Computed values

At the HSE06 hybrid DFT level, Dy3Se4 in I-43d, cubic (remark: 4f levels left out) shows a calculated band gap of 0.00 eV.

According to r2SCAN meta-GGA, LaPt2Au3 in Imm2, orthorhombic has a resistivity times mean free path along worst axis of 52.1 ×10⁻¹⁶ Ω m².

According to r2SCAN meta-GGA, La6Ni2Al in Immm, orthorhombic has a states at the Fermi level of 0.77 per eV per atom.

According to r2SCAN meta-GGA, Sr3Ni2Ga9 in Immm, orthorhombic has an absorption of a small sphere in water (400 to 700 nm) of 16 μm²/μm³ and an absorption of a small sphere in water (700 to 1350 nm) of 5.6 μm²/μm³.

At the r2SCAN meta-GGA level, ZnPdO3 in R-3 shows a calculated least direct gap of 1.63 eV.

At the r2SCAN meta-GGA level, BaMnP2S8 in P-3, trigonal shows a formation energy of -0.76 eV/atom.

According to r2SCAN meta-GGA, Zr2Cu4Zn5 in Fmmm, orthorhombic has a nearest neighbours (Cu–Zn) of 2.42 Å, a nearest neighbours (Zn–Zn) of 2.42 Å and a nearest neighbours (Zr–Cu) of 2.84 Å.

According to r²SCAN+rVV10, Ca2PdSi in R3m, rhombohedral has a mean Bader basin volume (Ca) of 27.3 Å³, a mean Bader basin volume (Pd) of 30.4 Å³ and a mean Bader basin volume (Si) of 29.0 Å³.